Au (Fm-3m, #225), suspended (111)-oriented film, 1.19 nm in thickness,, 5 atomic planes, ordered array of 6.8 N adatoms per nm² on the upper surface, at 300 K, current flow in the [10-1] direction by RPBE on rescaled r2SCAN geometries (remark: not checked against measurements) → ballistic electrical conductance per unit transverse length 7.95 G₀/nm, conductance per unit cross-section in the ballistic limit 0.509 ×10¹⁵ S/m², area-normalized ballistic conductance relative to bulk 0.583, conductivity ratio σ/σ_bulk assuming equal, constant relaxation times 0.381, ballistic conductance normalized to the clean-film value in the same crystallographic direction 0.561
Al3 Zr1 (I4/mmm, #139), suspended (001)-oriented film, 1.94 nm in thickness,, 13-atomic-layer D023 slab, both terminations Al, each cut 2.14 Å above the adjacent Al/Zr layer below it, 300 K, in-plane current along [110] by RPBE on rescaled r2SCAN geometries (remark: not checked against measurements) → ballistic electrical conductance per unit transverse length 13.0 G₀/nm, conductance per unit cross-section in the ballistic limit 0.515 ×10¹⁵ S/m², area-normalized ballistic conductance relative to bulk 1.22, conductivity ratio σ/σ_bulk assuming equal, constant relaxation times 1.05
Os (P63/mmc, #194), suspended (0001)-oriented film, 1.08 nm in thickness,, 5 atomic planes, ordered array of 7.7 O adatoms per nm² on the upper surface, at 300 K, current flow in the [11-20] direction by DFT-r2SCAN (remark: not checked against measurements) → ballistic electrical conductance per unit transverse length 14.5 G₀/nm, conductance per unit cross-section in the ballistic limit 1.04 ×10¹⁵ S/m², area-normalized ballistic conductance relative to bulk 0.886, conductivity ratio σ/σ_bulk assuming equal, constant relaxation times 0.618, ballistic conductance normalized to the clean-film value in the same crystallographic direction 0.662
Ag (Fm-3m), free-standing 0.71 nm thick (111) film, 3 atomic layers, with 6.9 Cl atoms/nm² adsorbed in an ordered layer on the top face, 300 K, current along [1-21] by DFT-r2SCAN (remark: not checked against measurements; the adsorbed atoms are so close that they probably repel and overlap) → ballistic electrical conductance per unit transverse length 7.14 G₀/nm, conductance per unit cross-section in the ballistic limit 0.778 ×10¹⁵ S/m², area-normalized ballistic conductance relative to bulk 0.897, conductivity ratio σ/σ_bulk assuming equal, constant relaxation times 0.596, ballistic conductance normalized to the clean-film value in the same crystallographic direction 0.854
Rh (Fm-3m, #225), suspended (110)-oriented film, 1.21 nm in thickness,, 9 atomic planes, ordered array of 9.8 F adatoms per nm² on the upper surface, at 300 K, current flow in the [001] direction by DFT-r2SCAN (remark: not checked against measurements; magnetic here, unlike the bulk, perhaps spuriously; functionals differ widely on its moments) → ballistic conductance per width G/W at -0.2 eV relative to the Fermi level 16.7 G₀/nm, ballistic conductance per width G/W at -0.1 eV relative to the Fermi level 15.4 G₀/nm, ballistic conductance per width G/W at +0.1 eV relative to the Fermi level 18.2 G₀/nm, ballistic conductance per width G/W at +0.2 eV relative to the Fermi level 18.5 G₀/nm
Pt2 Si1 (I4/mmm, #139), suspended (112)-oriented film, 0.61 nm in thickness,, 3-layer slab at 300 K, current in the [1-10] direction by PBEsol + non-self-consistent spin-orbit coupling on rescaled r2SCAN geometries (remark: not checked against measurements) → ballistic electrical conductance per unit transverse length 2.32 G₀/nm, conductance per unit cross-section in the ballistic limit 0.295 ×10¹⁵ S/m², area-normalized ballistic conductance relative to bulk 0.573, conductivity ratio σ/σ_bulk assuming equal, constant relaxation times 0.301
Al1 Ti1 (P4/mmm, #123), suspended (110)-oriented film, 1.27 nm in thickness,, 9-layer film with Al termination top and bottom, indexed on the four-atom cell, 300 K, I ∥ [1-10] by PBEsol on rescaled r2SCAN geometries (remark: not checked against measurements; a lower magnetic state may have been missed) → ballistic conductance per width G/W at -0.2 eV relative to the Fermi level 12.9 G₀/nm, ballistic conductance per width G/W at -0.1 eV relative to the Fermi level 11.7 G₀/nm, ballistic conductance per width G/W at +0.1 eV relative to the Fermi level 11.1 G₀/nm, ballistic conductance per width G/W at +0.2 eV relative to the Fermi level 12.1 G₀/nm
Co1 Si1 (P213, #198), suspended (100)-oriented film, 1.75 nm in thickness,, 32 atomic layers, Co/Si termination on both surfaces, each cut 0.87 Å above the next Co/Si layer, ordered N adlayer on the top surface at 5.2 atoms/nm², T = 300 K, transport along the lower-conductance in-plane <100> direction by DFT-r2SCAN (remark: not checked against measurements; magnetic here, unlike the bulk, perhaps spuriously; functionals differ widely on its moments) → ballistic electrical conductance per unit transverse length 2.98 G₀/nm, conductance per unit cross-section in the ballistic limit 0.132 ×10¹⁵ S/m², area-normalized ballistic conductance relative to bulk 2.00, conductivity ratio σ/σ_bulk assuming equal, constant relaxation times 1.74, ratio of majority-spin to total ballistic conductance 44 %, ballistic conductance normalized to the clean-film value in the same crystallographic direction 0.915
N1 Ta1 (Fm-3m, #225), suspended (110)-oriented film, 1.09 nm in thickness,, 7-layer slab at 300 K, current in the [001] direction by PBEsol on rescaled r2SCAN geometries (remark: not checked against measurements) → ballistic conductance per width G/W at -0.2 eV relative to the Fermi level 12.1 G₀/nm, ballistic conductance per width G/W at -0.1 eV relative to the Fermi level 11.9 G₀/nm, ballistic conductance per width G/W at +0.1 eV relative to the Fermi level 9.94 G₀/nm, ballistic conductance per width G/W at +0.2 eV relative to the Fermi level 9.37 G₀/nm
TaP (I41md), free-standing 1.14 nm thick (001) film, 8 atomic layers, unlike faces with the top one Ta-terminated, with 9 O atoms/nm² adsorbed in an ordered layer on the top face, 300 K, current along the less conductive in-plane <100> axis by RPBE on rescaled r2SCAN geometries (remark: not checked against measurements) → ballistic electrical conductance per unit transverse length 4.35 G₀/nm, conductance per unit cross-section in the ballistic limit 0.293 ×10¹⁵ S/m², area-normalized ballistic conductance relative to bulk 5.82, conductivity ratio σ/σ_bulk assuming equal, constant relaxation times 5.53
Nb (Im-3m, #229), suspended (110)-oriented film, 0.7 nm in thickness,, 3 atomic planes, ordered array of 6.4 F adatoms per nm² on the upper surface, at 300 K, current flow in the [001] direction by RPBE on rescaled r2SCAN geometries (remark: not checked against measurements) → ballistic electrical conductance per unit transverse length 11.6 G₀/nm, conductance per unit cross-section in the ballistic limit 1.27 ×10¹⁵ S/m², area-normalized ballistic conductance relative to bulk 0.672, conductivity ratio σ/σ_bulk assuming equal, constant relaxation times 0.602, ballistic conductance normalized to the clean-film value in the same crystallographic direction 0.740
Si2 Ti1 (Fddd, #70), suspended (001)-oriented film, 2.98 nm in thickness,, lattice parameters ordered a < b < c, thickness 14 atomic layers, top face covered with an ordered layer of adsorbed fluorine at 5.1 atoms/nm², [1-10] transport at 300 K by PBEsol on rescaled r2SCAN geometries (remark: not checked against measurements) → ballistic conductance per width G/W at -0.2 eV relative to the Fermi level 20.2 G₀/nm, ballistic conductance per width G/W at -0.1 eV relative to the Fermi level 19.5 G₀/nm, ballistic conductance per width G/W at +0.1 eV relative to the Fermi level 16.3 G₀/nm, ballistic conductance per width G/W at +0.2 eV relative to the Fermi level 16.5 G₀/nm
PtAl (P213), free-standing 1.22 nm thick (100) film, 10 atomic layers, both faces Al/Pt-terminated and cut 0.92 Å above the next Al/Pt layer, with 4.2 Cl atoms/nm² adsorbed in an ordered layer on the top face, 300 K, current along the more conductive in-plane <100> axis by PBEsol on rescaled r2SCAN geometries (remark: not checked against measurements) → ballistic electrical conductance per unit transverse length 4.18 G₀/nm, conductance per unit cross-section in the ballistic limit 0.266 ×10¹⁵ S/m², area-normalized ballistic conductance relative to bulk 1.27, conductivity ratio σ/σ_bulk assuming equal, constant relaxation times 1.04, ballistic conductance normalized to the clean-film value in the same crystallographic direction 0.817
Hf1 N1 (Fm-3m, #225), suspended (110)-oriented film, 0.64 nm in thickness,, 4-layer slab at 300 K, current in the [001] direction by PBEsol on rescaled r2SCAN geometries (remark: not checked against measurements; functionals differ widely on its moments; a lower magnetic state may have been missed) → ballistic conductance per width G/W at -0.2 eV relative to the Fermi level 4.55 G₀/nm, ballistic conductance per width G/W at -0.1 eV relative to the Fermi level 3.83 G₀/nm, ballistic conductance per width G/W at +0.1 eV relative to the Fermi level 5.21 G₀/nm, ballistic conductance per width G/W at +0.2 eV relative to the Fermi level 6.40 G₀/nm
Mo3 Si1 (Pm-3n, #223), suspended (100)-oriented film, 1.41 nm in thickness,, thickness: 11 atomic layers, termination: Mo/Si on each face, T = 300 K, J ∥ more conductive in-plane <100> axis by DFT-r2SCAN (remark: not checked against measurements) → ballistic conductance per width G/W at -0.2 eV relative to the Fermi level 11.3 G₀/nm, ballistic conductance per width G/W at -0.1 eV relative to the Fermi level 12.9 G₀/nm, ballistic conductance per width G/W at +0.1 eV relative to the Fermi level 13.1 G₀/nm, ballistic conductance per width G/W at +0.2 eV relative to the Fermi level 13.1 G₀/nm
Al1 Rh1 (Pm-3m, #221), suspended (111)-oriented film, 0.43 nm in thickness,, 5 atomic planes, both outermost planes Al, [1-21] transport at 300 K by PBEsol + non-self-consistent spin-orbit coupling on rescaled r2SCAN geometries (remark: not checked against measurements) → ballistic electrical conductance per unit transverse length 3.27 G₀/nm, conductance per unit cross-section in the ballistic limit 0.590 ×10¹⁵ S/m², area-normalized ballistic conductance relative to bulk 1.35, conductivity ratio σ/σ_bulk assuming equal, constant relaxation times 0.789